{"compound": "diamond cubic Si", "space_group": "Fd-3m", "system": "Pt on Si's site next to Te on Si's site, in its lowest form at each charge", "method": "DFT-r2SCAN", "lowest principal value of the force dipole tensor at defect charge q = +1, Fermi level at the top of the valence band (positive when it dilates the crystal) [eV]": -0.7, "middle of the three eigenvalues of the elastic dipole P, charge state q = +1, Fermi level pinned at the VBM, P > 0 for expansion [eV]": 7.0, "highest principal component of the elastic dipole tensor, P_max (charge state +1, Fermi level at the valence band maximum, positive for expansion of the host) [eV]": 15.2}
{"compound": "substitutional Co on Si sites at the (131) twin boundary in C54 TiSi2", "system": "2.74 solutes/nm², a < b < c setting", "method": "DFT-r2SCAN", "d_min(Co-Si) [angstrom]": 2.38, "d_min(Co-Ti) [angstrom]": 2.49, "Bader charge on the cobalt solute [e]": -0.58, "change in grain boundary normal expansion with respect to the clean boundary [angstrom]": -0.05}
{"compound": "one Mo atom on free-standing pristine monolayer 1T-PtSe2", "method": "RPBE on r2SCAN+rVV10 geometries", "remark": "the same calculation in r2SCAN+rVV10 missed its lab check; may not be converged; at its deepest site the atom has taken the place of one Pt, which it pushed off", "E_ads at the most favorable site, referenced to the isolated atom, positive for binding [eV]": 3.60}
{"compound": "ordered Ga0.5Al0.5Sb", "space_group": "P-4m2", "system": "ruthenium at the aluminum position, ordered alloy", "method": "r2SCAN+rVV10 with HSE06 band edges", "zero-phonon transition energy for hole capture by the q = 0 defect [eV]": 0.57, "relaxation energy for hole capture in charge state 0 [eV]": 0.16, "mean energy of the phonons coupled to hole capture by a centre of charge 0 [meV]": 17, "lower-bound estimate of the Huang–Rhys parameter S for hole trapping in charge state 0": 9.3, "classical hole capture barrier (q = 0) [eV]": 0.27, "luminescence band width at 300 K for capture of a hole by the defect with charge 0 [eV]": 0.22}
{"compound": "one O atom on free-standing graphene with a divacancy whose 4 rim atoms are replaced by O", "system": "where it lands", "method": "r2SCAN+rVV10", "guest–midplane distance [angstrom]": 1.42, "Bader charge q on the O atom [e]": -0.88, "O magnetic moment integrated in the PAW sphere [Bohr magnetons]": 0.00, "minimum O(guest)–C(sheet) distance [angstrom]": 1.45, "maximum displacement magnitude u_max among sheet atoms [angstrom]": 0.28, "net spin moment [Bohr magnetons]": 0.00}
{"compound": "the reaction SiH3N(CH3)2* → SiH2N(CH3)2* + H* on Si-terminated tetragonal MoSi2(112) precovered with 1.8 C6H6 per nm²", "system": "1.65 nm² cell", "method": "RPBE//rev-vdW-DF2", "remark": "the barrier may be too high, as the path starts above the reactants' lowest state; any barrier to entering the layer is left out", "E_TS − E(gas-phase reactant) [eV]": 0.91}
{"compound": "α-cristobalite SiO2(101) with 4.9 single silanols per nm²", "system": "band of the bend of OH bonded to Si (2 modes per cell) at the reacting site after the step Hf-O-H* + GaMe3 → Hf-O-GaMe2* + CH4 (earlier: HfCl4 binds at O-H and loses Cl as HCl, then H2O replaces the grafted group's Cl with OH, releasing HCl (three times)), 1.6 nm² cell", "method": "r2SCAN+rVV10", "remark": "such values missed their lab check in r2SCAN+rVV10; the product may have lower forms", "harmonic vibrational frequency (intensity-weighted average) [cm^-1]": 1048}
{"compound": "uncoated rutile-phase TiO2(110)", "system": "ordered monolayer of the phosphonic acid C12H24F3O3P (R-PO(OH)2 → RPO3H* + H*, R = 12,12,12-trifluorododecyl, H* on a surface anion), 2.61 molecules per square nanometre, with 1 in the computational cell", "method": "rev-vdW-DF2", "remark": "this kind of calculation missed its lab check; sensitive to the slab's thickness", "ML thickness (top atom of uncoated substrate to top atom of film, leaving out H) [angstrom]": 10.4}